{"compound": "YbSi", "space_group": "Cmcm", "system": "+2% biaxial strain in the (100) plane", "method": "DFT (PBE)", "longest distance from Yb to its first shell of neighbours [Å]": 3.954, "strain normal to the (100) plane [%]": -1.297}